HSE06 run on W5Mo4 (110) surface (I4/mmm), 13.3 Å thick film finished: mean density of states in a window of roughly ±0.2 eV centred on E_F = 0.491 states/eV per atom
HSEsol run on MgYAl (10-10) surface (P6_3/mmc), 4.4 Å thick film finished: mean density of states in a window of roughly ±0.2 eV centred on E_F = 0.778 states/eV per atom
BLYP run on vanadyl molybdate (Cm) finished: mean density of states in a window of roughly ±0.2 eV centred on E_F = 0.182 states/eV per atom
HSE06 run on RhAl6Ge2 (10-10) surface (P-62m), 5.8 Å thick film finished: mean density of states in a window of roughly ±0.2 eV centred on E_F = 0.274 states/eV per atom
HSE06 run on Mn3Rh (Pm-3m) finished: mean density of states in a window of roughly ±0.2 eV centred on E_F = 0.614 states/eV per atom, Fermi-surface average of v_F = 6.056 10⁵ m/s
WC run on BaNi3P2 (100) surface (C2/m), 6.6 Å thick film finished: mean density of states in a window of roughly ±0.2 eV centred on E_F = 0.629 states/eV per atom
PBEsol run on MoPt2Ag (110) surface (P4/mmm), 5.9 Å thick film finished: mean density of states in a window of roughly ±0.2 eV centred on E_F = 0.680 states/eV per atom
HSE06 run on HgSnBi2, thin film exposing the (11-20) face, roughly 9 Å in thickness, a {110} face of the cubic parent, outermost mercury substituted with zinc (remark: doubtful) finished: mean density of states in a window of roughly ±0.2 eV centred on E_F = 0.450 states/eV per atom
LDA run on SrSn5 (Immm), (010) surface, 6.9 Å film (remark: doubtful) finished: mean density of states in a window of roughly ±0.2 eV centred on E_F = 0.571 states/eV per atom
vdW-DF3-opt2 run on Ti3In (100) surface (I4/mmm), 8.0 Å thick film finished: mean density of states in a window of roughly ±0.2 eV centred on E_F = 1.285 states/eV per atom
rVV10 run on Hf3VS2Se6 (Cm), isolated sheet, 2-layer slab finished: mean density of states in a window of roughly ±0.2 eV centred on E_F = 0.409 states/eV per atom, spin polarization near the Fermi level = 83.65 %, maximum local spin moment = 1.238 μB
PBEsol run on Mn2Fe5Al (100) surface (I4/mmm), 3.9 Å thick film (remark: doubtful) finished: mean density of states in a window of roughly ±0.2 eV centred on E_F = 1.182 states/eV per atom, spin polarization near the Fermi level = 12.87 %, maximum local spin moment = 2.519 μB
PBEsol run on Ca2PdAu (110) surface (Fm-3m), 10.0 Å thick film finished: mean density of states in a window of roughly ±0.2 eV centred on E_F = 0.435 states/eV per atom
HSE06 run on Ta3Mo (Immm), (010) surface, 9.2 Å film finished: mean density of states in a window of roughly ±0.2 eV centred on E_F = 0.789 states/eV per atom
r²SCAN-L run on V2Mo3 (R-3m) finished: mean density of states in a window of roughly ±0.2 eV centred on E_F = 0.622 states/eV per atom
r²SCAN+SOC run on Sc3Hf2ZrN6 (010) surface (C2/m), 14.3 Å thick film finished: mean density of states in a window of roughly ±0.2 eV centred on E_F = 0.354 states/eV per atom